First-principles data

tetragonal CoMnHf2 [P4/mmm, no. 123] by PBEsol => lattice constant a 3.112 Å, lattice constant c 6.170 Å, density 13.08 g/cm³, mean distance to the nearest neighbour 2.682 Å, shortest distance between two atoms 2.676 Å
Pb3ZrSn2O9 [Amm2] by PBEsol => calculated band gap 2.45 eV